diffusion of the interstitial F along the coincidence interface of Al3Sc(111) with Ta-terminated WC-type TaN(0001), coincidence-site match of 1:4 surface cells, θ = 0°, TaN strain -1.6%, -1.6% by r²SCAN (remark: this method missed its lab check; an idealized interface) → migration barrier (along [10-1]) 0.56 eV, migration barrier (along [-12-1]) 0.56 eV, migration barrier in the easiest direction minus the bulk's -0.03 eV, migration barrier in the easiest direction minus the bulk's, plus the segregation energy -0.31 eV
cubic nickel monoaluminide (Pm3̄m), Bi diffusion by exchange with a vacancy, begun from Bi on an Ni site and an Ni vacancy, lowest pair configuration with Bi relocated to an Al site by r²SCAN (remark: not checked against measurements; an upper bound; activation energies built on it missed their lab check) → migration barrier (in all three dimensions) 2.58 eV, top of the highest hop in which the guest moves (above the lowest guest-vacancy pair) 1.30 eV
diffusion of the pair of substitutional Al and a vacancy on Si sites in bulk fluorite NiSi2 by RPBE (remark: not checked against measurements) → migration barrier 1.26 eV
diffusion of the Si self-interstitial along the coincidence interface of C54 TiSi2(001) with N-terminated TiN(111), surface meshes matched 7:19, azimuthal rotation 4.2°, epitaxial strains in TiN of -3.1% and -3.6%, Miller indices for a < b < c by RPBE (remark: the same calculation in r2SCAN missed its lab check; an idealized interface) → migration barrier (along [110]) 1.01 eV, migration barrier (in the plane, perpendicular to [110]) 1.01 eV, migration barrier in the easiest direction minus the bulk's 0.92 eV, migration barrier in the easiest direction minus the bulk's, plus the segregation energy -1.05 eV